Simulation summary

Task: estimate the BEEF-vdW result for SbTaO4 (Cmc21).
Answer: mean electron effective mass 0.83 electron masses

Q: What does r2SCAN+D3(BJ) give for HfZr2S6 (C2/m)?
A: The lattice constant a is 13.29 Å, the lattice constant b is 3.654 Å, the lattice constant c is 8.616 Å, the density is 4.532 g/cm³, the mean distance to the nearest neighbour is 2.546 Å and the β of the conventional cell is 104.3 °.

Q: What does PBEsol give for RuAl2 (I4/mmm) (-1.5% biaxial strain in the (100) plane)?
A: The energy relative to the unstrained cell is 6.754 meV/atom and the mean in-plane stress, positive in tension is -5.230 GPa.

Q: What does rev-vdW-DF2 give for La2Cr3Si (P6_3/mmc)?
A: The density of states within about 0.4 eV of the Fermi level is 1.211 states/eV per atom.

Q: What does LAK give for Ni3Ga (Fm-3m)?
A: The volume is 11.6 Å³ per atom.

Task: estimate the HSE06 result for Ca2Co3Au (R-3m).
Answer: density of states within about 0.2 eV of the Fermi level 0.222 states/eV per atom, spin polarisation near the Fermi level 13.08 % and largest spin moment on one atom 1.909 μB

Task: estimate the PBEsol result for UNi2B2C (I4/mmm).
Answer: density of states within about 0.4 eV of the Fermi level 1.001 states/eV per atom and largest spin moment on one atom 0.839 μB

Task: estimate the PBEsol result for La2Hf2O5Se2 (I4/mmm).
Answer: hole mass (harmonic mean over directions) 0.529 m_e

Q: What does r2SCAN give for Au2CdGeTe4 (Amm2)?
A: The formation energy is -0.11 eV per atom.

Task: estimate the PBEsol result for Y2S3 (Fddd) (-2% equibiaxial strain in (001)).
Answer: hole mass (harmonic mean over directions) 0.636 m_e, energy relative to the unstrained cell 7.278 meV/atom and mean in-plane stress, positive in tension -2.212 GPa

Q: What does HSE06 give for Zn3SnHg2S6 (P1) (under uniaxial strain of -2.4% in the [100] direction)?
A: The theoretical smallest direct gap is 1.903 eV, the energy relative to the unstrained cell is 1.898 meV/atom and the uniaxial stress, positive in tension is -1.044 GPa.

Q: What does r2SCAN+rVV10 give for Ni3AuC (Pm-3m)?
A: The density of states within about 0.2 eV of the Fermi level is 0.641 states/eV per atom, the spin polarisation near the Fermi level is 15.63 % and the largest spin moment on one atom is 0.297 μB.

Q: What does PET-OMAD-S (machine-learned potential) give for Zr3GeAs (Cmcm)?
A: The shear modulus (Hill average) is 37.28 GPa, the Young's modulus (Hill average) is 101.0 GPa, the Poisson's ratio (Hill average) is 0.354, the longitudinal speed of sound in a polycrystal is 4.930 km/s, the transverse speed of sound in a polycrystal is 2.344 km/s and the elastic Debye temperature is 286.3 K.

Q: What does PBEsol give for ordered LaCd0.5Zn0.5AsO (P-4m2)?
A: The lattice constant a is 4.126 Å, the lattice constant c is 9.032 Å, the density is 6.883 g/cm³ and the mean distance to the nearest neighbour is 2.518 Å.

Q: What does r2SCANh give for C12Cl8N4S2 (C2/m) (remark: doubtful)?
A: The theoretical band gap is 0.82 eV.

Q: What does PET-OMat-S (machine-learned potential) give for Sc5AuAg4 (P4/mmm)?
A: The lowest optical phonon at the zone centre (negative if imaginary) is 42.19 cm⁻¹.